First-principles data

At the ωB97X-D3(BJ) level, gaseous Cr(CO)4(NH3)⁻ (doublet, anion of: amminetetracarbonylchromium) shows a shortest distance from the central chromium atom to a ligand carbon atom of 1.808 angstrom, a longest center-to-ligand Cr–C distance of 1.873 angstrom, a R_Cr–N of 2.206 angstrom, a minimum C-Cr-C angle of 87 degrees, a θ_max(C–Cr–C) of 163 degrees and a smallest C–Cr–N bond angle of 91 degrees. According to ωB97X-D3(BJ), gaseous Cr(C2Me2)(CO)4⁻ (doublet, anion of: (2-butyne)tetracarbonylchromium) has a shortest distance from the central chromium atom to a ligand carbon atom of 1.857 angstrom, a longest center-to-ligand Cr–C distance of 2.024 angstrom, a minimum C-Cr-C angle of 85 degrees, a θ_max(C–Cr–C) of 157 degrees, a smallest C-Cr-C2Me2 angle of 101 degrees and a largest C-Cr-C2Me2 angle of 118 degrees.